Simulation summary

Task: estimate the r2SCAN with independent particles and G0W0's gap, at long wavelengths result for tetragonal Sn2TiO6 in P42/mnm (gap: G0W0, wavelength: 589, thickness: 500).
Answer: static refractive index in the independent-particle approximation 2.04 and independent-particle birefringence Δn in the long-wavelength limit 0.114

Q: What does r2SCAN+rVV10 with independent particles and HSE06's gap, at long wavelengths give for tetragonal InZn2AgTe4 in I-42m (gap: HSE06, wavelength: 589, thickness: 500)?
A: The static refractive index in the independent-particle approximation is 2.86 and the independent-particle birefringence Δn in the long-wavelength limit is 0.006.

Q: What does r2SCAN+rVV10 with independent particles and HSE06's gap, at long wavelengths give for tetragonal Ag4NaF5 in I4/m (gap: HSE06, wavelength: 589, thickness: 500)?
A: The static refractive index in the independent-particle approximation is 1.98 and the independent-particle birefringence Δn in the long-wavelength limit is 0.036.

Q: What does r2SCAN with independent particles and HSE06's gap, at long wavelengths give for wolframite-type scandium tantalate (gap: HSE06, wavelength: 265, thickness: 500)?
A: The static refractive index in the independent-particle approximation is 2.08 and the independent-particle birefringence Δn in the long-wavelength limit is 0.081.

Task: estimate the r2SCAN+rVV10 with independent particles and HSE06's gap, at long wavelengths result for tetragonal InMg2AgTe4 in I-42m (gap: HSE06, wavelength: 589, thickness: 500).
Answer: static refractive index in the independent-particle approximation 2.57 and independent-particle birefringence Δn in the long-wavelength limit 0.029

Task: estimate the r2SCAN+D4 with independent particles and HSE06's gap, at long wavelengths result for monoclinic C14H12O3N4 in P21 (gap: HSE06, wavelength: 589, thickness: 500).
Answer: static refractive index in the independent-particle approximation 1.96 and independent-particle birefringence Δn in the long-wavelength limit 0.605

Q: What does r2SCAN+U with independent particles and HSE06's gap, at long wavelengths give for orthorhombic Ti2YO5 in Pmn21 (gap: HSE06, wavelength: 589, thickness: 500)?
A: The static refractive index in the independent-particle approximation is 2.12 and the independent-particle birefringence Δn in the long-wavelength limit is 0.101.

Task: estimate the r2SCAN with independent particles and G0W0's gap, at long wavelengths result for cubic Lu2Sn2O7 (lutetium stannate) in Fd-3m (gap: G0W0, wavelength: 589, thickness: 500).
Answer: static refractive index in the independent-particle approximation 1.93 and independent-particle birefringence Δn in the long-wavelength limit 0.000

Q: What does r2SCAN+U+rVV10 with independent particles and r2SCAN+U+rVV10's gap, at long wavelengths give for ScVO3 in Pnma (gap: own, wavelength: 589, thickness: 500)?
A: The static refractive index in the independent-particle approximation is 2.52 and the independent-particle birefringence Δn in the long-wavelength limit is 0.474.

Task: estimate the r2SCAN with independent particles and HSE06's gap, at long wavelengths result for monoclinic BiNa3O4 in P2/c (gap: HSE06, wavelength: 589, thickness: 500).
Answer: static refractive index in the independent-particle approximation 1.92 and independent-particle birefringence Δn in the long-wavelength limit 0.085

Q: What does r2SCAN with independent particles and HSE06's gap, at long wavelengths give for tetragonal Al2GeTe in I-42d (gap: HSE06, wavelength: 589, thickness: 500)?
A: The static refractive index in the independent-particle approximation is 3.12 and the independent-particle birefringence Δn in the long-wavelength limit is 0.021.